Simulation summary

CsCl-type FeTi (at the lattice parameters of TiRu) was studied in WC, where its net moment equals 0.0 μB/atom.